Simulation summary

compound, space group, system, theory, E_vac − E_VBM [eV]
CoAuF₆, -, 2D form, GGA-PBEsol, 7.89
LiNbWO6, P-421m, "(100) surface, 4.7 Å film", HSE, 8.91